Computed values

compound; symmetry; system; functional; remark; isotropic ¹³⁹La hyperfine coupling a [MHz]; axial ¹³⁹La hyperfine coupling b (A∥ = a + 2b) [MHz]
baddeleyite (O2Zr); -; complex of a La dopant on a Zr site and a La dopant on a Zr site (LaZr–LaZr), charge -1, spin 1/2, about C1 symmetry, nucleus: La with 7 O at 2.21 to 2.54 Å, part of the defect, 2.54 Å from the atom with the most spin; PBEsol on HSE06 geometries; "this charge is never the stable one; the isotropic part lacks core polarization"; 15.4; 17.1
hexagonal La2O3; -; Cr dopant on a La site (CrLa), charge -2, spin 5/2, about C1 symmetry, nucleus: La with 8 O at 2.35 to 2.92 Å, 5.52 Å from the atom with the most spin; PBEsol on HSE06 geometries; "hardly checked against measurements for such a metal; this charge is never the stable one; the ground state is unsure; the isotropic part lacks core polarization"; 2.96; 0.31
HfO2; Pca21; F on O's site next to La on Hf's site, charge +1, spin 1/2, on the O site with 3 Hf at a mean 2.10 Å, about C1 symmetry, nucleus: La with 7 O at 2.29 to 2.97 Å and 1 F at 2.46 Å, part of the defect, 2.31 Å from the atom with the most spin; HSE06; "a lower, rearranged state exists; the electron may be partly the host's own; the isotropic part lacks core polarization"; 112; 49.7
ordered Hf0.5Zr0.5O2; Pc, No. 7; complex of a La dopant on a Zr site and a La dopant on a Zr site (LaZr–LaZr), polar orthorhombic phase, Hf and Zr in alternate (001) planes, charge -1, spin 1/2, about C1 symmetry, nucleus: La with 8 O at 2.23 to 2.97 Å, part of the defect, 5.79 Å from the atom with the most spin; DD-PBE0 on HSE06 geometries; "this charge is never the stable one; the isotropic part lacks core polarization"; -0.44; 0.13
HfSiO4; I41/amd; La on Hf's site next to La on Hf's site, charge 0, spin 1, about C1 symmetry, nucleus: La with 8 O at 2.26 to 2.48 Å, part of the defect, 4.83 Å from the atom with the most spin; HSE06; "the defect's images may have set the spin's place; the isotropic part lacks core polarization"; -2.21; 19.7